Simulation summary

Q: What does r2SCAN with spin–orbit coupling give for FeNi15Zn4 (space group P4/mmm)?
A: The magneto-crystalline anisotropy energy density K$_{MCA}$ is -0.21 MJ/m³ and the anisotropy energy E$_{ani}$ is -0.018 meV per magnetic atom.

Q: What does r2SCAN with spin–orbit coupling give for the Mn-Pd-Ga compound Mn$_{2}$Pd$_{5}$Ga (space group No. 55)?
A: The orbital contribution to the Mn magnetic moment with spins oriented along the c axis is 0.012 μ_B and the Mn orbital moment for magnetization along the a axis is 0.013 μ_B.